DFT results

At the r2SCAN+rVV10 level, orthorhombic Ra₂CaCl₆ (space group Immm, orthorhombic) shows a static dielectric constant of 10.3. According to r2SCAN+rVV10, rhombohedral Cd₅Te₄Cl₂ (space group R3m, rhombohedral) (remark: or more) has a hole mass in the heaviest direction of 50 mₑ. At the r2SCAN level, monoclinic Li₂BeB (space group P2₁/m, monoclinic) shows a density of 1.07 g/cm³, a cohesive energy of 3.38 eV/atom and a states at Fermi level of 0.19 per eV per atom. At the rev-vdW-DF2 level, La2PtI2 (space group R-3m) shows a density of 6.90 g/cm³ and a states at Fermi level of 0.228 per eV per atom. At the r2SCAN, of the electrons alone level, tetragonal Li₂CN₂ (space group I4/mmm, tetragonal) shows a birefringence of 0.416 and a refractive index of 1.624. According to PBE, LiScCu2 (space group Fm-3m) has a density of 4.81 g/cm³, an energy above competing phases of 90 meV/atom, a cohesive energy of 3.30 eV/atom and a states at Fermi level of 0.85 per eV per atom. At the r2SCAN+rVV10 level, LiBaI3 (space group Cmcm) shows a volume of 35.9 Å³ per atom. According to r2SCAN, orthorhombic PtSnSe (space group Pca2₁, orthorhombic) has a volume of 21.0 Å³ per atom.